{"compound": "HfSn2S3Se3", "space_group": "R3", "system": "neutral O interstitial, 36-atom cell", "method": "r2SCAN0", "calculated widest gap near the Fermi level [eV]": 2.051, "calculated gap between filled and empty levels [eV]": 2.051}
{"compound": "Cd₂PbSTe₂", "space_group": "#156", "system": "substitutional zinc impurity at the cadmium site (ZnCd) (next to 4 Te), 1 in 8", "method": "DFT (r2SCAN)", "calculated widest gap near the Fermi level [eV]": 1.349, "calculated gap between filled and empty levels [eV]": 1.349}
{"compound": "scheelite-type strontium tungsten oxide", "system": "substitutional scandium impurity at the tungsten site (ScW), 1 in 10", "method": "hybrid DFT (HSE06)", "calculated widest gap near the Fermi level [eV]": 2.596, "calculated gap between filled and empty levels [eV]": 2.520, "net spin moment of the cell [μB]": 3, "largest spin moment on one atom [μB]": 0.867}
{"compound": "Zn₇CdS₇Se", "space_group": "#6", "method": "DD-RSH-CAM", "calculated widest gap near the Fermi level [eV]": 2.957, "calculated gap between filled and empty levels [eV]": 2.957}
{"compound": "AlB₂N₃", "space_group": "#186", "system": "substitutional indium impurity at the aluminum site (InAl), 25% In", "method": "LDA (VWN)", "calculated widest gap near the Fermi level [eV]": 0.261, "calculated gap between filled and empty levels [eV]": 0.000}
{"compound": "Al₅Ga₂P₄As₃", "space_group": "#160", "method": "r2SCAN+rVV10", "calculated widest gap near the Fermi level [eV]": 1.448, "calculated gap between filled and empty levels [eV]": 1.448}
{"compound": "AlGa₂P₂As", "space_group": "#156", "system": "substitutional tin impurity at the phosphorus site (SnP) (site 3 of 4), 1 in 12", "method": "hybrid DFT (HSE06)", "calculated widest gap near the Fermi level [eV]": 1.456, "calculated gap between filled and empty levels [eV]": 0.000}
{"compound": "Li₂H₂Zn₂C₂SeO₇", "space_group": "#8", "system": "close pair", "method": "hybrid DFT (HSE06)", "calculated widest gap near the Fermi level [eV]": 3.197, "calculated gap between filled and empty levels [eV]": 3.197, "interaction energy of the pair (negative for attraction) [eV]": -0.075}
{"compound": "Bi₂Ba₅O₂", "space_group": "#123", "method": "GW (G0W0 from r2SCAN)", "calculated widest gap near the Fermi level [eV]": 0.724, "calculated gap between filled and empty levels [eV]": 0.724}
{"compound": "RaFAt", "space_group": "P4/nmm", "system": "Cl substituting for F, 1 in 8", "method": "r2SCAN+D4", "calculated widest gap near the Fermi level [eV]": 3.749, "calculated gap between filled and empty levels [eV]": 3.749}
{"compound": "BiAuKRb", "space_group": "#40", "method": "mBEEF", "calculated widest gap near the Fermi level [eV]": 1.254, "calculated gap between filled and empty levels [eV]": 1.254}
{"compound": "Bi₃AsS₃", "space_group": "#11", "system": "neutral bismuth antisite on the sulfur site (BiS) (site 2 of 3), 28-atom cell", "method": "hybrid DFT (HSE06)", "calculated widest gap near the Fermi level [eV]": 0.463, "calculated gap between filled and empty levels [eV]": 0.000}
{"compound": "cadmium diiodide", "space_group": "#164", "method": "HISS", "calculated widest gap near the Fermi level [eV]": 3.577, "calculated gap between filled and empty levels [eV]": 3.577, "measured": "CdI2 (phase not stated): band gap 3.48 eV"}
{"compound": "Sc7NiCl12", "space_group": "R-3", "system": "Ca substituting for Sc (next to 6 Cl), 1 in 14", "method": "PBEsol0", "remark": "doubtful", "calculated widest gap near the Fermi level [eV]": 1.846, "calculated gap between filled and empty levels [eV]": 1.846}
{"compound": "K3TeH", "space_group": "Pm-3m", "method": "DD-RSH-CAM", "calculated widest gap near the Fermi level [eV]": 4.859, "calculated gap between filled and empty levels [eV]": 4.859}
{"compound": "PtHf₃S₈", "system": "neutral hafnium vacancy (VHf) (site 1 of 2) in a sheet, 36-atom cell", "method": "DFT (PBEsol)", "remark": "doubtful: the moment doesn't fit the electron count, so bands are partly filled on this k-mesh", "calculated widest gap near the Fermi level [eV]": 1.106, "calculated gap between filled and empty levels [eV]": 0.000}
{"compound": "PdSnS", "space_group": "Pca21", "method": "LC-ωPBE", "calculated widest gap near the Fermi level [eV]": 3.779, "calculated gap between filled and empty levels [eV]": 3.779}
{"compound": "Na₅HCl₄", "space_group": "#139", "method": "PBE0", "calculated widest gap near the Fermi level [eV]": 5.483, "calculated gap between filled and empty levels [eV]": 5.483}
{"compound": "In2Al2PAs3", "space_group": "P-4m2", "method": "hybrid DFT (HSE06)", "calculated widest gap near the Fermi level [eV]": 1.683, "calculated gap between filled and empty levels [eV]": 1.683}
{"compound": "Ga₄In₄SSe₇", "space_group": "#1", "system": "neutral gallium vacancy (VGa) (site 4 of 4), 32-atom cell", "method": "HSE06+D3(BJ)", "calculated widest gap near the Fermi level [eV]": 0.851, "calculated gap between filled and empty levels [eV]": 0.000}
{"compound": "HfTeSe₄", "system": "substitutional sulfur impurity at the selenium site (SSe) (next to 2 Hf and 1 Te) in a sheet, 1 in 24", "method": "optPBE-vdW", "calculated widest gap near the Fermi level [eV]": 1.091, "calculated gap between filled and empty levels [eV]": 1.091}
{"compound": "rock-salt PbTe", "space_group": "Fm-3m", "method": "TASK", "calculated widest gap near the Fermi level [eV]": 1.694, "calculated gap between filled and empty levels [eV]": 1.694, "measured": "band gap 0.31 eV (direct)"}
{"compound": "CdMgSSe", "space_group": "#6", "method": "DD-r2SCANH", "calculated widest gap near the Fermi level [eV]": 3.199, "calculated gap between filled and empty levels [eV]": 3.199}
{"compound": "ilmenite-type zinc metagermanate", "system": "substitutional platinum impurity at the zinc site (PtZn), 1 in 8", "method": "DSH", "calculated widest gap near the Fermi level [eV]": 3.533, "calculated gap between filled and empty levels [eV]": 3.533, "net spin moment of the cell [μB]": 2, "largest spin moment on one atom [μB]": 1.411}